With HSE06+D3(BJ)//r2SCAN+rVV10, we obtain for a 4-atom W cluster on clean beta-phase Si3N4(0001) (lowest-lying isomer found, unreacted with the support) (remark: the same calculation in r2SCAN+rVV10 missed its lab check; the intact adatom is only metastable; the surface is metastable, as it has a lower form) a binding energy per atom against isolated adatoms (positive if bound) of -0.26 eV.

Calculations on an O atom (bonded to 4 Zn at 1.91 to 2.05 Å) in amorphous Ga-Zn oxide (Ga:Zn = 1:1) (defect-free, quenched sample 7) with DFT (r2SCAN) (remark: such values missed their lab check; a learned potential made the glass) yield a quadrupole coupling C_Q of ¹⁷O of 2.22 MHz and a field-gradient asymmetry η of 0.52.

With hybrid DFT (HSE06), we obtain for Cl on O's site next to a vacancy of O in rutile GeO2 in P42/mnm (in the lowest form on its migration path) (remark: not checked against measurements) a lowest principal value of the elastic dipole (positive if it expands the crystal) (charge +1, Fermi level at the valence band top) of -2.6 eV, a middle principal value of the elastic dipole (positive if it expands the crystal) (charge +1, Fermi level at the valence band top) of 13.2 eV and a highest principal value of the elastic dipole (positive if it expands the crystal) (charge +1, Fermi level at the valence band top) of 20.8 eV.

With r2SCAN+rVV10, we obtain for a shorted capacitor of polar (Pca21) HfO2 (001) between Ru(0001) electrodes (8 cation planes thick, hcp Ru strained to fit the film, abrupt single-domain model, polarization counted from cubic fluorite, polarized from bottom to top, with one O moved from the film's outermost layer into the electrode at the top interface, one per 79 Å², neutral cell, planes counted from the interface that the polarization points away from) (remark: not checked against measurements; the electrode is strained by up to 6.4%) a defect-induced band shift relative to the Fermi level in cation plane 1 of -0.06 eV, a defect-induced band shift relative to the Fermi level in cation plane 2 of -0.10 eV, a defect-induced band shift relative to the Fermi level in cation plane 3 of -0.15 eV, a defect-induced band shift relative to the Fermi level in cation plane 4 of -0.20 eV, a defect-induced band shift relative to the Fermi level in cation plane 5 of -0.25 eV and a defect-induced band shift relative to the Fermi level in cation plane 6 of -0.30 eV.

With PBEsol ΔSCF on r2SCAN+rVV10 geometries, we obtain for a Ga atom (in CH4GaO; bonded to O and C, and to 2 O of the surface) of the adsorbed product of the step O-GaMe2* + H2O → O-GaMe(OH)* + CH4 (earlier: GaMe3 binds at O-H and loses Me as CH4) on rutile SnO2(110) bearing terminal and bridging OH at 4.7 and 4.7 nm⁻² respectively (adsorbed at an areal density of 0.78/nm²) (remark: its lab check passed, but had no case like this; its calibration, in a metal, may not carry over; the product may have lower forms) a core-level Ga 2p3/2 binding energy (from the vacuum level of the adsorbate-free surface, calibrated to one measured line) of 1122.65 eV.

With DFT (r2SCAN), we obtain for an O vacancy next to H at an interstitial site in cubic Y2O3 in No. 206 (charge -1, C1 symmetry, atom: the defect's H, with 4 Y and 6 O as neighbours) a single-atom (Einstein) wavenumber (stiffest axis, with all other atoms held) of 1125 cm-1, a single-atom (Einstein) wavenumber (middle axis, with all other atoms held) of 1110 cm-1 and a single-atom (Einstein) wavenumber (softest axis, with all other atoms held) of 1003 cm-1.

Calculations on Mg incorporated on the In sublattice next to F at an interstitial site in bixbyite In2O3 (charge -1, spin 1/2, on the In site with 6 O at a mean 2.18 Å, about C1 symmetry, nucleus: In with 6 O at 2.13 to 2.26 Å, 2.26 Å from the atom with the most spin) with DD-PBE0 on HSE06 geometries (remark: a lower, rearranged state exists) yield a quadrupole coupling eQVzz/h of ¹¹⁵In of 99.0 MHz and a net spin on the atom (in its Voronoi cell) of -0.004 electrons.

Calculations on the band of the bend of SH bonded to Ge (the higher in wavenumber of 2 such; one mode per cell) at the reacting site before the step S-H* + HfCl4 → S-HfCl3* + HCl on SH/H-terminated Ge(100)-(2×1) (one of each per dimer, all SH on the same side of the dimer row) (1.3 nm² per periodic cell) with r2SCAN+rVV10 yield a harmonic wavenumber of 752 cm-1 and a harmonic wavenumber with D in place of H of 545 cm-1.

Calculations on the gas-phase protolysis TaH3Cp2 + HBr → TaH2Cp2Br + H2 with ωB97M-V//ωB97X-D3(BJ) (remark: this method missed its lab check on transition metals' reaction enthalpies) yield a reaction enthalpy at 298 K of -85.6 kJ/mol, a Gibbs energy of reaction at 100 °C and 1 bar of -73.7 kJ/mol, a Gibbs energy of reaction at 200 °C and 1 bar of -70.4 kJ/mol, a Gibbs energy of reaction at 300 °C and 1 bar of -67.3 kJ/mol and a Gibbs energy of reaction at 400 °C and 1 bar of -64.3 kJ/mol.

Calculations on the dissociation of adsorbed AlH(CH3)2 into adsorbed Al(CH3)2 and H on Al/Ir-terminated IrAl(110) with 9.8 preadsorbed F atoms per nm² (slab cell with a surface area of 1.02 nm²) with harmonic transition-state theory on r2SCAN+rVV10//rev-vdW-DF2 (remark: the same calculation in rev-vdW-DF2 missed its lab check on clean surfaces' barriers; the surface itself rearranges; the layer rearranges into a higher form than its reference, and a lower one may exist; an adsorbed state may be short-lived; it may split as it lands; the layer has a lower arrangement that the search missed; the saddle has no imaginary mode on a rigid slab; the search may have missed a lower arrangement of the layer; may include a further rebuilding of the surface) yield a log10 of the forward rate constant in s⁻¹ (200 °C) of 9.6, a log10 of the forward rate constant in s⁻¹ (300 °C) of 10.2 and a log10 of the forward rate constant in s⁻¹ (400 °C) of 10.6.

Calculations on Mg at an interstitial site in corundum-type Ga2O3 (defects of charge +2 at 1×10²⁰ cm⁻³, no scattering by free electrons or holes, mean over crystal directions) with PBEsol (partly with r2SCAN force constants) + T-matrix and Boltzmann transport (remark: the same calculation in r2SCAN missed its lab check on dopants that give free carriers; the defect's scattering is probably a little low) yield a lattice thermal conductivity at 300 K (free paths limited by boundaries to 20 nm) of 4.86 W/(m K), a lattice thermal conductivity at 300 K (free paths limited by boundaries to 100 nm) of 7.10 W/(m K) and a lattice thermal conductivity at 300 K (free paths limited by boundaries to 1000 nm) of 10.3 W/(m K).

Calculations on the reaction 2 Ni(EtCp)2(g) + SiH3Cl(g) → Ni2Si(s) + 4 cyclo[C(CHCH3)CHCHCHCH](g) + 3 H2(g) + HCl(g) with r2SCAN+rVV10//rev-vdW-DF2 (remark: this method missed its lab check, putting depositions too far uphill) yield an electronic reaction energy of 3.13 eV, a reaction free energy with each gas at 1 bar (200 °C) of -0.81 eV, a reaction free energy with each gas at 1 bar (300 °C) of -1.49 eV and a reaction free energy with each gas at 1 bar (400 °C) of -2.19 eV.

Calculations on a Zn atom (bonded to 4 O at 1.88 to 2.08 Å) in amorphous multicomponent oxide with In, Ga and Zn cations in a mole ratio of 5:1:6 (quenched sample no. 5, free of defects) with DFT (r2SCAN) (remark: such values missed their lab check; a learned potential made the glass) yield a quadrupole coupling C_Q of ⁶⁷Zn of -21.6 MHz and a field-gradient asymmetry η of 0.77.

Calculations on a lattice Hf atom given an initial recoil energy in HfO2 (baddeleyite, monoclinic angle β = 99°, a < b < c, 7 O nearest neighbours, 192-atom box at 0 K, PKA kicked along [-0.66 0.46 -1], 10° off the direction to a bonded neighbour, path passing 0.4 Å from the O atom 2.2 Å in front, single trajectory with a 61.6 eV PKA) with r2SCAN molecular dynamics yield a kinetic energy of the struck atom (at 8.2 fs) of 54.80 eV, a kinetic energy of the struck atom (at 12.43 fs) of 44.32 eV, a kinetic energy of the struck atom (at 18.92 fs) of 33.04 eV, a kinetic energy of the struck atom (at 28.21 fs) of 25.53 eV, a kinetic energy of the struck atom (at 42.82 fs) of 17.20 eV and a kinetic energy of the struck atom (at 61.91 fs) of 8.70 eV.

With r2SCAN molecular dynamics, we obtain for the recoil ejection of Cl from the surface of Si0.5Ge0.5(100)-(2×1), with one H on each dimer atom, then modified (added HCl: 3.3 per nm²) (kick along the outward normal to the Cl atom, which has 1 Cl-Si bond to the surface and is outermost, 1.22 nm² cell at 0 K, one trajectory after a recoil of 4.246 eV, the departing fragment being the kicked atoms with any ligands that hung on them, less any that have broken away) a magnetic moment within the departing fragment's atomic spheres (at 10.69 fs) of 0.00 μB, a magnetic moment within the departing fragment's atomic spheres (at 23.46 fs) of 0.00 μB, a magnetic moment within the departing fragment's atomic spheres (at 38.86 fs) of 0.00 μB, a magnetic moment within the departing fragment's atomic spheres (at 78.46 fs) of 0.07 μB and a magnetic moment within the departing fragment's atomic spheres (at 135.66 fs) of 0.07 μB.

With binary-encounter-Bethe (BEB) theory on Hartree-Fock orbitals with an ωB97M-V threshold, we obtain for gaseous SnH2(iPr) (name: dihydrido(isopropyl)tin) (remark: this method missed its lab check) a peak total electron-impact ionization cross section of 13.2 Å².

Calculations on polar orthorhombic (Pca21) Hf0.5Zr0.5O2 with La on 6.25% of the cation sites and Ta on 6.25% of the cation sites ((001) epitaxial film, biaxial strain of -2%, alloy modelled by one Hf14Zr14La2Ta2O64 SQS, spatially uniform switching where the spacer layers turn polar and the polar layers turn into spacers) with r2SCAN+rVV10 yield a volume per cation site (at the transition state) of 33.20 Å³ and a calculated band gap (at the transition state) of 4.2 eV.

Calculations on an O atom (bonded to 2 Ga and 1 Zn; 3.88 Å from the defect) at interstitial H (charge -1; as a hydroxyl; nearest metals Zn at 2.3 Å, Ga at 2.4 Å, Ga at 2.5 Å, Zn at 2.6 Å and Ga at 3.3 Å) in amorphous Ga-Zn oxide (Ga:Zn = 2:1) with DFT (r2SCAN) (remark: such values missed their lab check; a learned potential made the glass; it may ionize in a larger cell; metals trap two of the electrons; the sign means little, as η is near 1) yield a quadrupole coupling C_Q of ¹⁷O of -5.05 MHz and a field-gradient asymmetry η of 0.98.

Calculations on the gas-phase ligand exchange W((CH3)3CN)2(N(CH3)2)2 + AlH3 → WH((CH3)3CN)2(N(CH3)2) + AlH2(N(CH3)2) with ωB97X-D3(BJ) yield a W-H distance (new bond in the first product) of 1.73 Å, a W-H Mayer bond order (new bond in the first product) of 0.99, a Hirshfeld charge on the W in the first product of 0.55 e, a Al-N distance (new bond in the second product) of 1.77 Å, a Al-N Mayer bond order (new bond in the second product) of 1.20 and a Hirshfeld charge on the Al in the second product of 0.49 e.

With DFT (r2SCAN), we obtain for a substrate-free layer, 0.68 nm thick, parallel to the (11-20) plane of Ru in No. 194 (5 atomic planes, ordered array of 5 Cl adatoms per nm² on the upper surface, at 300 K, current flow in the [0001] direction) (remark: not checked against measurements; magnetic here, unlike the bulk, perhaps spuriously; functionals differ widely on its moments) a ballistic conductance per width (Fermi level shifted by -0.2 eV) of 8.19 G₀/nm, a ballistic conductance per width (Fermi level shifted by -0.1 eV) of 7.87 G₀/nm, a ballistic conductance per width (Fermi level shifted by +0.1 eV) of 7.08 G₀/nm and a ballistic conductance per width (Fermi level shifted by +0.2 eV) of 7.11 G₀/nm.

Calculations on the reaction Si3H8* → SiH3SiH2SiH2* + H* on Si-terminated CoSi2(111) precovered with 1.8 PF3 per nm² (1.12 nm² cell) with harmonic transition-state theory on RPBE//rev-vdW-DF2 yield a log10 of the backward rate constant in s⁻¹ (300 °C, per site at unit coverages) of 1.5 and a log10 of the reaction probability per collision from the gas (300 °C, if the layer doesn't block it) of -13.3.

With r2SCAN ΔSCF on r2SCAN+rVV10 geometries, we obtain for a Cl atom (bonded to W, and to Ti of the surface; one of 4 alike) of intact adsorbed WCl5 on clean C54 TiSi2(001) surface (adsorbed at an areal density of 0.64/nm²) (remark: its lab check passed, but had no case like this; the thin slab distorts; the surface is metastable, as it has a lower form; at best metastable, as a reacted form is lower) a core-level Cl 2p3/2 binding energy (from the Fermi level, calibrated to one measured line) of 198.65 eV.

With r2SCAN on HSE06 geometries, we obtain for S incorporated on the N sublattice next to Ti incorporated on the Al sublattice in AlN (charge +1, spin 1/2, about Cs symmetry, nucleus: Al with 4 N at 1.85 to 1.94 Å, 2.72 Å from the atom with the most spin) a net spin on the atom (in its Voronoi cell) of 0.006 electrons.

Calculations on fluorine interstitial near the heterointerface of an amorphous HfO2 film on amorphous InGaZn4O7 (4.6 Å inside a-HfO2 from interface 1, Hf coordination number 2 (q = +1) and 3 (q = -1)) with TASK (remark: one site in one model; includes a wider rearrangement of the stack; involves a charge at which the stack's own anions bond to each other; its depth differs with its charge; the same calculation in HSE06 missed its lab check) yield a transition level above valence band of amorphous InGaZn4O7 (+1/-1) of 0.53 eV.

Calculations on F on O's site in amorphous In-Ga oxide (In:Ga = 1:2) (mean over 4 sites with 2 In + 1 Ga around the replaced O) with hybrid DFT (HSE06) (remark: a learned potential made the glass; not checked against measurements) yield a Fermi level, counted upwards from the conduction band minimum, at which the ion takes two electrons and parts into a neutral O vacancy and a distant ion (charge +1) of 0.28 eV.

Calculations on Se on P's site in Ga3AlP4 in P-43m (an ordered alloy) with r2SCAN with HSE06 band edges + a hydrogenic model with r2SCAN's band mass (remark: this method missed its lab check) yield a transition level above valence band (+1/0) of 2.25 eV and a transition level below conduction band (+1/0) of 0.04 eV.

Calculations on H at an interstitial site in amorphous In-Si oxide (In:Si = 14:1 at. ratio) with hybrid DFT (HSE06) (remark: a learned potential made the glass; not checked against measurements; the RPA puts such levels lower in energy) yield a standard deviation over samples of the transition level (+1/-1, between each charge's most stable site, counting only the hydride at -1) of 0.16 eV.

With spin-polarized r2SCAN+rVV10 on geometries relaxed without spin, we obtain for a zero-bias junction of FE Hf0.5Zr0.5O2(001) (Pca2_1) with Ti-terminated TiN(111) on both sides (8 cation planes thick, ordered alloy, rock-salt TiN strained to fit the film, abrupt single-domain model, polarization counted from cubic fluorite, with Pt in place of the metal of the electrode's first plane at its top interface, at the bottom electrode) (remark: the same calculation in r2SCAN+rVV10 missed its lab check; an electrode reconstructed; includes any change in the interface's bonding) a change in the electron barrier on polarization switching (pointing away from the electrode minus toward it) of 0.58 eV.

With ωB97M-V//ωB97X-D3(BJ), we obtain for the ligand redistribution RuCl4(g) + GeH4(g) → RuHCl3(g) + GeH3Cl(g) (remark: spin-contaminated) a Eckart tunneling factor at the highest transition state (100 °C) of 1, a Eckart tunneling factor at the highest transition state (200 °C) of 1, a Eckart tunneling factor at the highest transition state (300 °C) of 1 and a Eckart tunneling factor at the highest transition state (400 °C) of 1.

Calculations on the gas-phase dissociative ionization e⁻ + MoO2Cl2(thf) → MoO2Cl(thf)⁺ + Cl + 2 e⁻ (thf: tetrahydrofuran) with B2GP-PLYP-D3(BJ)//ωB97X-D3(BJ) (remark: not checked against measurements) yield a thermochemical threshold energy at 0 K of 10.29 eV.

With r2SCAN+rVV10, we obtain for Hf(NEtMe)4 adsorbed on Si(100)-(2×1), with one F on each dimer atom (non-dissociative adsorption, θ = 0.42 nm⁻²) (remark: partly dissociated, with a bond stretched by over 18%; at best metastable, as a reacted form is lower in r2SCAN+rVV10) a shortest bond from adsorbate Hf to surface F of 2.24 Å, a shortest bond from adsorbate N to surface Si of 1.85 Å, a largest change in Hf-N bond length on adsorption of 0.406 Å, a largest change in C-N bond length on adsorption of 0.052 Å and a largest change in C-H bond length on adsorption of -0.016 Å.

Calculations on Er incorporated on the In sublattice in ZnInGaO4 in No. 160 (ordered host, 1×10²⁰ defects per cm³ in charge state 0) with r2SCAN + T-matrix and Boltzmann transport (remark: this method missed its lab check; the real, disordered material conducts heat much less well) yield a lattice thermal conductivity at 300 K (along c) of 15.7 W/(m K).